Simulation summary

Calculations on CsCl-type YCu (r2SCAN-relaxed structure) with HSE06 + Boltzmann transport with a constant mean free path (remark: the same calculation in r2SCAN missed its lab check) yield an ordinary Hall coefficient for ω$_{cτ}$ ≪ 1 at 295 K (R$_{H}$ < 0 for electrons) of 1.19 ×10⁻¹⁰ m³/C.
Calculations on B11 TiAu (space group P4/nmm) (r2SCAN-relaxed structure) with HSE06 + Boltzmann transport with a constant mean free path (remark: the same calculation in r2SCAN missed its lab check; so anisotropic that a polycrystal's value can lie far from the mean) yield a 295 K ordinary Hall coeff. (low field, B along a, − for electrons, + for holes) of 1.31 ×10⁻¹⁰ m³/C, a normal Hall coefficient at 295 K in a weak magnetic field parallel to c (negative for n-type conduction) of 1.73 ×10⁻¹⁰ m³/C and a low-field ordinary Hall constant at 295 K, averaged over field directions (positive if hole-like) of 1.45 ×10⁻¹⁰ m³/C.
With r²SCAN + Boltzmann transport with a constant relaxation time, we obtain for D023 Al$_{3}$Zr (r2SCAN-relaxed structure) (remark: this method missed its lab check on Hall coefficients for a constant mean free path; a component's sign depends on the scattering that is assumed) a 295 K ordinary Hall coeff. (low field, B along a, − for electrons, + for holes) of -5.10 ×10⁻¹⁰ m³/C, a normal Hall coefficient at 295 K in a weak magnetic field parallel to c (negative for n-type conduction) of -0.938 ×10⁻¹⁰ m³/C and a low-field ordinary Hall constant at 295 K, averaged over field directions (positive if hole-like) of -3.71 ×10⁻¹⁰ m³/C.
Calculations on Mg4Rh7As6 (space group Im-3m) (r2SCAN structure) with r²SCAN + spin-orbit coupling + Boltzmann transport with a constant mean free path (remark: the same calculation in r2SCAN missed its lab check) yield an ordinary Hall coefficient for ω$_{cτ}$ ≪ 1 at 295 K (R$_{H}$ < 0 for electrons) of 4.88 ×10⁻¹⁰ m³/C.
With HSE06 + Boltzmann transport with a constant mean free path, we obtain for Sr$_{3}$In$_{4}$Pb (space group Cmcm) (r2SCAN-relaxed structure, a < b < c) (remark: the same calculation in r2SCAN missed its lab check; the mean Hall coefficient's sign depends on the scattering that is assumed; so anisotropic that a polycrystal's value can lie far from the mean) a 295 K ordinary Hall coeff. (low field, B along a, − for electrons, + for holes) of -36.6 ×10⁻¹⁰ m³/C, an ordinary Hall coefficient for B ∥ b and ω$_{cτ}$ ≪ 1 at 295 K (R$_{H}$ < 0 for electrons) of -14.6 ×10⁻¹⁰ m³/C, a normal Hall coefficient at 295 K in a weak magnetic field parallel to c (negative for n-type conduction) of 37.0 ×10⁻¹⁰ m³/C and a low-field ordinary Hall constant at 295 K, averaged over field directions (positive if hole-like) of -4.77 ×10⁻¹⁰ m³/C.
Calculations on Y$_{2}$Au$_{2}$In (space group P4/mbm) (r2SCAN-relaxed structure) with LAK + Boltzmann transport with a constant relaxation time (remark: the same calculation in r2SCAN missed its lab check on Hall coefficients for a constant mean free path; the mean Hall coefficient's sign depends on the scattering that is assumed; so anisotropic that a polycrystal's value can lie far from the mean) yield a 295 K ordinary Hall coeff. (low field, B along a, − for electrons, + for holes) of -0.912 ×10⁻¹⁰ m³/C, a normal Hall coefficient at 295 K in a weak magnetic field parallel to c (negative for n-type conduction) of -2.08 ×10⁻¹⁰ m³/C and a low-field ordinary Hall constant at 295 K, averaged over field directions (positive if hole-like) of -1.30 ×10⁻¹⁰ m³/C.
Calculations on Nb$_{2}$CP (space group P6$_{3}$/mmc) (r2SCAN-relaxed structure) with PBEsol + Boltzmann transport with a constant mean free path (remark: the same calculation in r2SCAN missed its lab check) yield a 295 K ordinary Hall coeff. (low field, B along a, − for electrons, + for holes) of -1.06 ×10⁻¹⁰ m³/C, a normal Hall coefficient at 295 K in a weak magnetic field parallel to c (negative for n-type conduction) of -1.28 ×10⁻¹⁰ m³/C and a low-field ordinary Hall constant at 295 K, averaged over field directions (positive if hole-like) of -1.13 ×10⁻¹⁰ m³/C.
Calculations on Hf3Ge2 (space group P4/mbm) (r2SCAN structure) with r²SCAN + Boltzmann transport with a constant relaxation time (remark: this method missed its lab check on Hall coefficients for a constant mean free path; a component's sign depends on the scattering that is assumed) yield a 295 K ordinary Hall coeff. (low field, B along a, − for electrons, + for holes) of -0.062 ×10⁻¹⁰ m³/C, a normal Hall coefficient at 295 K in a weak magnetic field parallel to c (negative for n-type conduction) of 3.86 ×10⁻¹⁰ m³/C and a low-field ordinary Hall constant at 295 K, averaged over field directions (positive if hole-like) of 1.25 ×10⁻¹⁰ m³/C.
Calculations on LuCu2Si2 (space group I4/mmm) (r2SCAN structure) with PBEsol + Boltzmann transport with a constant mean free path (remark: the same calculation in r2SCAN missed its lab check) yield a 295 K ordinary Hall coeff. (low field, B along a, − for electrons, + for holes) of 3.90 ×10⁻¹⁰ m³/C, a normal Hall coefficient at 295 K in a weak magnetic field parallel to c (negative for n-type conduction) of 2.23 ×10⁻¹⁰ m³/C and a low-field ordinary Hall constant at 295 K, averaged over field directions (positive if hole-like) of 3.34 ×10⁻¹⁰ m³/C.
With r²SCAN + Boltzmann transport with electron-phonon scattering, we obtain for LaBi (space group Fm-3m) (remark: this method missed its lab check on Hall coefficients for a constant mean free path; without dispersion, so weakly bound layers or chains may lie too far apart; its Fermi surface is small, so slight doping could change this greatly; may not be converged; the functionals disagree on the Hall coefficient's sign) an ordinary Hall coefficient for ω$_{cτ}$ ≪ 1 at 295 K (R$_{H}$ < 0 for electrons) of -112 ×10⁻¹⁰ m³/C and a μ$_{Hall}$ (T = 295 K, e-ph scattering only) of 98 cm² V⁻¹ s⁻¹.
Calculations on FeSi-type RhGe (r2SCAN-relaxed structure) with LAK + Boltzmann transport with a constant relaxation time (remark: the same calculation in r2SCAN missed its lab check on Hall coefficients for a constant mean free path; the mean Hall coefficient's sign depends on the scattering that is assumed) yield an ordinary Hall coefficient for ω$_{cτ}$ ≪ 1 at 295 K (R$_{H}$ < 0 for electrons) of 11.7 ×10⁻¹⁰ m³/C.
With HSE06 + Boltzmann transport with a constant mean free path, we obtain for perovskite LaPdO₃ (r2SCAN structure, axes c < a < b) (remark: the same calculation in r2SCAN missed its lab check; the mean Hall coefficient's sign depends on the scattering that is assumed; so anisotropic that a polycrystal's value can lie far from the mean) a 295 K ordinary Hall coeff. (low field, B along a, − for electrons, + for holes) of -4.46 ×10⁻¹⁰ m³/C, an ordinary Hall coefficient for B ∥ b and ω$_{cτ}$ ≪ 1 at 295 K (R$_{H}$ < 0 for electrons) of 2.44 ×10⁻¹⁰ m³/C, a normal Hall coefficient at 295 K in a weak magnetic field parallel to c (negative for n-type conduction) of -3.46 ×10⁻¹⁰ m³/C and a low-field ordinary Hall constant at 295 K, averaged over field directions (positive if hole-like) of -1.82 ×10⁻¹⁰ m³/C.
Calculations on Ca$_{2}$Ni$_{12}$As$_{7}$ (space group P-6) (r2SCAN-relaxed structure) with HSE06 + Boltzmann transport with a constant relaxation time (remark: the same calculation in r2SCAN missed its lab check on Hall coefficients for a constant mean free path; the mean Hall coefficient's sign depends on the scattering that is assumed; so anisotropic that a polycrystal's value can lie far from the mean) yield a 295 K ordinary Hall coeff. (low field, B along a, − for electrons, + for holes) of 1.54 ×10⁻¹⁰ m³/C, a normal Hall coefficient at 295 K in a weak magnetic field parallel to c (negative for n-type conduction) of -4.44 ×10⁻¹⁰ m³/C and a low-field ordinary Hall constant at 295 K, averaged over field directions (positive if hole-like) of -0.454 ×10⁻¹⁰ m³/C.
With HSE06 + Boltzmann transport with a constant mean free path, we obtain for Ba$_{3}$Sn$_{5}$ (space group Cmcm) (crystal structure from r2SCAN, cell edges b, a, c in order of increasing length) (remark: the same calculation in r2SCAN missed its lab check) a 295 K ordinary Hall coeff. (low field, B along a, − for electrons, + for holes) of 2.94 ×10⁻¹⁰ m³/C, an ordinary Hall coefficient for B ∥ b and ω$_{cτ}$ ≪ 1 at 295 K (R$_{H}$ < 0 for electrons) of 9.51 ×10⁻¹⁰ m³/C, a normal Hall coefficient at 295 K in a weak magnetic field parallel to c (negative for n-type conduction) of -1.68 ×10⁻¹⁰ m³/C and a low-field ordinary Hall constant at 295 K, averaged over field directions (positive if hole-like) of 3.59 ×10⁻¹⁰ m³/C.
Calculations on SrZn$_{5}$ (space group P6/mmm) (r2SCAN-relaxed structure) with r²SCAN + spin-orbit coupling + Boltzmann transport with a constant mean free path (remark: the same calculation in r2SCAN missed its lab check) yield a 295 K ordinary Hall coeff. (low field, B along a, − for electrons, + for holes) of 1.72 ×10⁻¹⁰ m³/C, a normal Hall coefficient at 295 K in a weak magnetic field parallel to c (negative for n-type conduction) of 0.212 ×10⁻¹⁰ m³/C and a low-field ordinary Hall constant at 295 K, averaged over field directions (positive if hole-like) of 1.22 ×10⁻¹⁰ m³/C.
With LAK + Boltzmann transport with a constant relaxation time, we obtain for AuTlSb (space group Pna2$_{1}$) (structure optimized with r2SCAN, axes chosen so that b > a > c) (remark: the same calculation in r2SCAN missed its lab check on Hall coefficients for a constant mean free path; without dispersion, so weakly bound layers or chains may lie too far apart; so anisotropic that a polycrystal's value can lie far from the mean) a 295 K ordinary Hall coeff. (low field, B along a, − for electrons, + for holes) of 30.3 ×10⁻¹⁰ m³/C, an ordinary Hall coefficient for B ∥ b and ω$_{cτ}$ ≪ 1 at 295 K (R$_{H}$ < 0 for electrons) of 19.4 ×10⁻¹⁰ m³/C, a normal Hall coefficient at 295 K in a weak magnetic field parallel to c (negative for n-type conduction) of 25.6 ×10⁻¹⁰ m³/C and a low-field ordinary Hall constant at 295 K, averaged over field directions (positive if hole-like) of 25.1 ×10⁻¹⁰ m³/C.
Calculations on I (space group Immm) (r2SCAN-relaxed structure, a < b < c) with LAK + Boltzmann transport with a constant mean free path (remark: the same calculation in r2SCAN missed its lab check; without dispersion, so weakly bound layers or chains may lie too far apart; the lattice has imaginary phonons at 295 K in one or more functionals; a component's sign depends on the scattering that is assumed; so anisotropic that a polycrystal's value can lie far from the mean; numerically unsure, as it hardly conducts in one direction) yield a 295 K ordinary Hall coeff. (low field, B along a, − for electrons, + for holes) of 13.1 ×10⁻¹⁰ m³/C, an ordinary Hall coefficient for B ∥ b and ω$_{cτ}$ ≪ 1 at 295 K (R$_{H}$ < 0 for electrons) of -0.294 ×10⁻¹⁰ m³/C, a normal Hall coefficient at 295 K in a weak magnetic field parallel to c (negative for n-type conduction) of 2.42 ×10⁻¹⁰ m³/C and a low-field ordinary Hall constant at 295 K, averaged over field directions (positive if hole-like) of 5.08 ×10⁻¹⁰ m³/C.
With PBEsol + Boltzmann transport with a constant mean free path, we obtain for Ca2Ag7 (space group Cmcm) (r2SCAN structure, axes b < a < c) (remark: the same calculation in r2SCAN missed its lab check) a 295 K ordinary Hall coeff. (low field, B along a, − for electrons, + for holes) of 4.84 ×10⁻¹⁰ m³/C, an ordinary Hall coefficient for B ∥ b and ω$_{cτ}$ ≪ 1 at 295 K (R$_{H}$ < 0 for electrons) of 1.80 ×10⁻¹⁰ m³/C, a normal Hall coefficient at 295 K in a weak magnetic field parallel to c (negative for n-type conduction) of 5.21 ×10⁻¹⁰ m³/C and a low-field ordinary Hall constant at 295 K, averaged over field directions (positive if hole-like) of 3.95 ×10⁻¹⁰ m³/C.
Calculations on LaIr$_{3}$Ge$_{2}$ (space group P6/mmm) (r2SCAN-relaxed structure) with PBEsol + Boltzmann transport with a constant mean free path (remark: the same calculation in r2SCAN missed its lab check; so anisotropic that a polycrystal's value can lie far from the mean) yield a 295 K ordinary Hall coeff. (low field, B along a, − for electrons, + for holes) of 3.42 ×10⁻¹⁰ m³/C, a normal Hall coefficient at 295 K in a weak magnetic field parallel to c (negative for n-type conduction) of -13.2 ×10⁻¹⁰ m³/C and a low-field ordinary Hall constant at 295 K, averaged over field directions (positive if hole-like) of -2.12 ×10⁻¹⁰ m³/C.
Calculations on Mg$_{3}$TiNi$_{2}$ (space group Fd-3m) (r2SCAN-relaxed structure) with HSE06 + Boltzmann transport with a constant relaxation time (remark: the same calculation in r2SCAN missed its lab check on Hall coefficients for a constant mean free path) yield an ordinary Hall coefficient for ω$_{cτ}$ ≪ 1 at 295 K (R$_{H}$ < 0 for electrons) of 4.03 ×10⁻¹⁰ m³/C.
With r²SCAN + Boltzmann transport with electron-phonon scattering, we obtain for antiperovskite Sc$_{3}$InC (space group Pm-3m) (remark: this method missed its lab check on Hall coefficients for a constant mean free path; its Fermi surface is small, so slight doping could change this greatly) an ordinary Hall coefficient for ω$_{cτ}$ ≪ 1 at 295 K (R$_{H}$ < 0 for electrons) of -69.6 ×10⁻¹⁰ m³/C and a μ$_{Hall}$ (T = 295 K, e-ph scattering only) of 250 cm² V⁻¹ s⁻¹.
With HSE06 + Boltzmann transport with a constant relaxation time, we obtain for Li$_{2}$MgTl (space group Fm-3m) (r2SCAN-relaxed structure) (remark: the same calculation in r2SCAN missed its lab check on Hall coefficients for a constant mean free path) an ordinary Hall coefficient for ω$_{cτ}$ ≪ 1 at 295 K (R$_{H}$ < 0 for electrons) of 0.683 ×10⁻¹⁰ m³/C.
Calculations on D023-ZrGa$_{3}$ (r2SCAN-relaxed structure) with r²SCAN + spin-orbit coupling + Boltzmann transport with a constant relaxation time (remark: the same calculation in r2SCAN missed its lab check on Hall coefficients for a constant mean free path; so anisotropic that a polycrystal's value can lie far from the mean) yield a 295 K ordinary Hall coeff. (low field, B along a, − for electrons, + for holes) of -4.83 ×10⁻¹⁰ m³/C, a normal Hall coefficient at 295 K in a weak magnetic field parallel to c (negative for n-type conduction) of -2.40 ×10⁻¹⁰ m³/C and a low-field ordinary Hall constant at 295 K, averaged over field directions (positive if hole-like) of -4.02 ×10⁻¹⁰ m³/C.
Calculations on δ-Pd2Al3 (space group P-3m1) (r2SCAN structure) with HSE06 + Boltzmann transport with a constant mean free path (remark: the same calculation in r2SCAN missed its lab check) yield a 295 K ordinary Hall coeff. (low field, B along a, − for electrons, + for holes) of 1.87 ×10⁻¹⁰ m³/C, a normal Hall coefficient at 295 K in a weak magnetic field parallel to c (negative for n-type conduction) of 3.15 ×10⁻¹⁰ m³/C and a low-field ordinary Hall constant at 295 K, averaged over field directions (positive if hole-like) of 2.29 ×10⁻¹⁰ m³/C.
Calculations on 3R-Ta2CS2 (space group R-3m) (r2SCAN structure) with r²SCAN + Boltzmann transport with a constant mean free path (remark: this method missed its lab check; without dispersion, so weakly bound layers or chains may lie too far apart; the bands' parts of the mean Hall coefficient nearly cancel, so unequal scattering could change even its sign; so anisotropic that a polycrystal's value can lie far from the mean; numerically unsure, as it hardly conducts in one direction) yield a 295 K ordinary Hall coeff. (low field, B along a, − for electrons, + for holes) of 3.89 ×10⁻¹⁰ m³/C, a normal Hall coefficient at 295 K in a weak magnetic field parallel to c (negative for n-type conduction) of -4.67 ×10⁻¹⁰ m³/C and a low-field ordinary Hall constant at 295 K, averaged over field directions (positive if hole-like) of 1.04 ×10⁻¹⁰ m³/C.
With PBEsol + Boltzmann transport with a constant mean free path, we obtain for KCu$_{4}$Se$_{3}$ (space group P4/mmm) (r2SCAN-relaxed structure) (remark: the same calculation in r2SCAN missed its lab check; so anisotropic that a polycrystal's value can lie far from the mean) a 295 K ordinary Hall coeff. (low field, B along a, − for electrons, + for holes) of 12.4 ×10⁻¹⁰ m³/C, a normal Hall coefficient at 295 K in a weak magnetic field parallel to c (negative for n-type conduction) of 5.42 ×10⁻¹⁰ m³/C and a low-field ordinary Hall constant at 295 K, averaged over field directions (positive if hole-like) of 10.0 ×10⁻¹⁰ m³/C.
Calculations on La$_{2}$Al$_{3}$Ge$_{4}$ (space group Cmce) (r2SCAN-optimized geometry with lattice parameters a < c < b) with r²SCAN + Boltzmann transport with a constant relaxation time (remark: this method missed its lab check on Hall coefficients for a constant mean free path; the mean Hall coefficient's sign depends on the scattering that is assumed; so anisotropic that a polycrystal's value can lie far from the mean) yield a 295 K ordinary Hall coeff. (low field, B along a, − for electrons, + for holes) of -2.33 ×10⁻¹⁰ m³/C, an ordinary Hall coefficient for B ∥ b and ω$_{cτ}$ ≪ 1 at 295 K (R$_{H}$ < 0 for electrons) of 5.28 ×10⁻¹⁰ m³/C, a normal Hall coefficient at 295 K in a weak magnetic field parallel to c (negative for n-type conduction) of -2.52 ×10⁻¹⁰ m³/C and a low-field ordinary Hall constant at 295 K, averaged over field directions (positive if hole-like) of 0.145 ×10⁻¹⁰ m³/C.
Calculations on OsSi$_{2}$ (space group C2/m) (relaxed using the r2SCAN functional, b the shortest axis and a the longest) with LAK + Boltzmann transport with a constant relaxation time (remark: the same calculation in r2SCAN missed its lab check on Hall coefficients for a constant mean free path; its Fermi surface is small, so slight doping could change this greatly; it has a gap, or nearly one, in some functional, so may be no metal; a component's sign depends on the scattering that is assumed; so anisotropic that a polycrystal's value can lie far from the mean) yield a low-field ordinary Hall constant at 295 K, averaged over field directions (positive if hole-like) of -47.9 ×10⁻¹⁰ m³/C.
With HSE06 + Boltzmann transport with a constant relaxation time, we obtain for ZrMoGe (space group Pnma) (crystal structure from r2SCAN, cell edges b, a, c in order of increasing length) (remark: the same calculation in r2SCAN missed its lab check on Hall coefficients for a constant mean free path; a component's sign depends on the scattering that is assumed) a 295 K ordinary Hall coeff. (low field, B along a, − for electrons, + for holes) of 0.299 ×10⁻¹⁰ m³/C, an ordinary Hall coefficient for B ∥ b and ω$_{cτ}$ ≪ 1 at 295 K (R$_{H}$ < 0 for electrons) of -7.49 ×10⁻¹⁰ m³/C, a normal Hall coefficient at 295 K in a weak magnetic field parallel to c (negative for n-type conduction) of 2.89 ×10⁻¹⁰ m³/C and a low-field ordinary Hall constant at 295 K, averaged over field directions (positive if hole-like) of -1.44 ×10⁻¹⁰ m³/C.
Calculations on Y$_{2}$MgCu$_{2}$ (space group P4/mbm) (r2SCAN-relaxed structure) with LAK + Boltzmann transport with a constant mean free path (remark: the same calculation in r2SCAN missed its lab check; the mean Hall coefficient's sign depends on the scattering that is assumed) yield a 295 K ordinary Hall coeff. (low field, B along a, − for electrons, + for holes) of -0.764 ×10⁻¹⁰ m³/C, a normal Hall coefficient at 295 K in a weak magnetic field parallel to c (negative for n-type conduction) of 0.135 ×10⁻¹⁰ m³/C and a low-field ordinary Hall constant at 295 K, averaged over field directions (positive if hole-like) of -0.464 ×10⁻¹⁰ m³/C.
Calculations on BaAlGeF (space group P4/nmm) (r2SCAN-relaxed structure) with r²SCAN + Boltzmann transport with a constant relaxation time (remark: this method missed its lab check on Hall coefficients for a constant mean free path; the mean Hall coefficient's sign depends on the scattering that is assumed; may not be converged; so anisotropic that a polycrystal's value can lie far from the mean; numerically unsure, as it hardly conducts in one direction) yield a 295 K ordinary Hall coeff. (low field, B along a, − for electrons, + for holes) of -59.7 ×10⁻¹⁰ m³/C, a normal Hall coefficient at 295 K in a weak magnetic field parallel to c (negative for n-type conduction) of -25.4 ×10⁻¹⁰ m³/C and a low-field ordinary Hall constant at 295 K, averaged over field directions (positive if hole-like) of -48.3 ×10⁻¹⁰ m³/C.
With r²SCAN + spin-orbit coupling + Boltzmann transport with a constant mean free path, we obtain for B2 ScCd (r2SCAN-relaxed structure) (remark: the same calculation in r2SCAN missed its lab check) an ordinary Hall coefficient for ω$_{cτ}$ ≪ 1 at 295 K (R$_{H}$ < 0 for electrons) of 1.35 ×10⁻¹⁰ m³/C.